1. triclinic La4PtBr5 in P-1, No. 2: r2SCAN+rVV10 shifted to the HSE06 gap theoretical absorption onset energy minus bandgap 0.03 eV, absorption threshold for vertical transitions at α = 10 μm⁻¹ 0.49 eV, 589 nm absorption coefficient due to k-conserving transitions 31 per μm, ideal solar cell efficiency for a 0.5 μm thick absorber with direct absorption only 9.5 %